Simulation summary

Formula; System; Theory; Remark; Energy of mixing from Fe2SSe and Fe2STe as such sheets [meV/atom]
Fe₈S₄TeSe₃; isolated sheet; rSCAN; doubtful: it includes the strain energy of another functional's geometry; -0.50